Ag<sub>3</sub>AuCd<sub>2</sub>O<sub>8</sub> (P-1), ε<sub>biax</sub> = -3.6% in the (010) plane | GGA-PBEsol | total energy per atom referenced to zero strain 19.45 meV per atom | mean biaxial stress (tension positive) -7.027 GPa
CrCu<sub>2</sub>Se<sub>4</sub> (I-42m), [001] axis strained by +2%, remaining dimensions unchanged | rev-vdW-DF2 | total energy per atom referenced to zero strain 0.690 meV per atom | uniaxial normal stress (compression negative) 0.602 GPa
BaCa<sub>2</sub>Sn (Cmcm), ε<sub>biax</sub> = -0.8% in the (001) plane | HISS | total energy per atom referenced to zero strain 0.734 meV per atom | mean biaxial stress (tension positive) -0.367 GPa
CaF<sub>6</sub>In (Fm-3m), ε<sub>biax</sub> = +1.5% in the (001) plane | MACE-MPA-0 (machine-learned potential) | total energy per atom referenced to zero strain 1.218 meV per atom | mean biaxial stress (tension positive) 0.566 GPa
HfMoSn2S8 (C2/m), +1.6% biaxial strain in the (001) plane, other dimensions held | PET-OMAD-S (machine-learned potential) | total energy per atom referenced to zero strain 3.039 meV per atom | mean biaxial stress (tension positive) 1.320 GPa
Br<sub>2</sub>CoCrS<sub>2</sub>, sheet, uniaxial ε = +1% along the shortest lattice translation | MACE-MPA-0 (machine-learned potential) | total energy per atom referenced to zero strain 0.685 meV per atom | uniaxial stress as force per unit width (positive for tension) 0.839 N/m
Cd2Hg2ZnSe5 (I-4m2), +2% uniaxial strain along [001] | GGA-PBEsol | total energy per atom referenced to zero strain 0.875 meV per atom | uniaxial normal stress (compression negative) 0.569 GPa
Ba2ZnBi2 (Ibam), +1.2% uniaxial strain along [010] | MACE-MPA-0 (machine-learned potential) | total energy per atom referenced to zero strain 0.851 meV per atom | uniaxial normal stress (compression negative) 0.581 GPa
Al<sub>2</sub>LaLi<sub>3</sub> (P6/mmm), +0.5% uniaxial deformation along [11-20] | r²SCAN | total energy per atom referenced to zero strain -1.695 meV per atom
AgGa<sub>5</sub>In (P4/mmm), ε<sub>biax</sub> = +1.2% in the (110) plane | HSE (remark: doubtful) | total energy per atom referenced to zero strain -0.158 meV per atom
ordered Hf<sub>0.75</sub>Ti<sub>0.25</sub>S<sub>2</sub>, sheet, in-plane ε<sub>xx</sub> = ε<sub>yy</sub> = -3% | GGA-PBEsol | total energy per atom referenced to zero strain 21.50 meV per atom | average in-plane stress σ<sub>2D</sub> (+ tensile, − compressive) -3.376 N/m
SnTe<sub>2</sub> (P6<sub>3</sub>mc), under biaxial strain of -3% in the (0001) plane, other dimensions fixed | r2SCAN+rVV10 | total energy per atom referenced to zero strain 20.28 meV per atom | mean biaxial stress (tension positive) -3.525 GPa
PtW<sub>3</sub> (Pm-3n), under biaxial strain of +2% in the (001) plane, other dimensions fixed | EAM (force field) | total energy per atom referenced to zero strain 27.90 meV per atom | mean biaxial stress (tension positive) 13.20 GPa
AsGePSnZn (P1), ε<sub>biax</sub> = +2% in the (001) plane | GGA-PBEsol | total energy per atom referenced to zero strain 6.554 meV per atom | mean biaxial stress (tension positive) 2.360 GPa
Mo<sub>2</sub>O<sub>3</sub> (R-3c), +2% uniaxial deformation along [11-20] | PET-MAD-S 1.6 (machine-learned potential) | total energy per atom referenced to zero strain 3.121 meV per atom | uniaxial normal stress (compression negative) 4.666 GPa
413 MAX phase AlN<sub>3</sub>Ti<sub>4</sub>, under biaxial strain of +3% in the (10-10) plane, other dimensions fixed | MACE-MPA-0 (machine-learned potential) | total energy per atom referenced to zero strain 29.64 meV per atom | mean biaxial stress (tension positive) 12.68 GPa
Co<sub>2</sub>FeNi (I-4m2), ε<sub>biax</sub> = +0.8% in the (001) plane | MEAM (force field) | total energy per atom referenced to zero strain 1.163 meV per atom | mean biaxial stress (tension positive) 2.021 GPa
CoFe<sub>14</sub>Mn (Cmmm), +0.5% uniaxial deformation along [100] | PET-OMat-S (machine-learned potential) | total energy per atom referenced to zero strain 0.141 meV per atom | uniaxial normal stress (compression negative) 0.776 GPa
Zr3Fe2Cu (Cmmm), -1% biaxial strain in the (001) plane | EAM (force field) | total energy per atom referenced to zero strain 1.141 meV per atom | mean biaxial stress (tension positive) -1.045 GPa
PdSiZr (Pnma), ε<sub>biax</sub> = +4.5% in the (001) plane | r2SCAN+D3(BJ) | total energy per atom referenced to zero strain 60.16 meV per atom | mean biaxial stress (tension positive) 12.22 GPa
GeSbTe<sub>3</sub> (P2<sub>1</sub>/m), strained +0.75% in shear between [010] and [100] | rev-vdW-DF2 | total energy per atom referenced to zero strain 0.056 meV per atom | shear component of the stress tensor 0.079 GPa
ordered Cd<sub>0.8</sub>Zn<sub>0.2</sub>S<sub>0.2</sub>Te<sub>0.2</sub>Se<sub>0.6</sub> (C2), +0.8% uniaxial deformation along [010] | GGA-PBEsol | total energy per atom referenced to zero strain 0.139 meV per atom | uniaxial normal stress (compression negative) 0.238 GPa
stannite Cu2ZnSiTe4 (I-42m), +3% uniaxial strain along [110], other dimensions held | PET-MAD-S 1.6 (machine-learned potential) | total energy per atom referenced to zero strain 6.667 meV per atom | uniaxial normal stress (compression negative) 2.629 GPa
2H-S<sub>2</sub>W, strained +1.2% in shear between [1-100] and [0001] | MACE-MPA-0+D3(BJ) (machine-learned potential) | total energy per atom referenced to zero strain 0.121 meV per atom | shear component of the stress tensor 0.188 GPa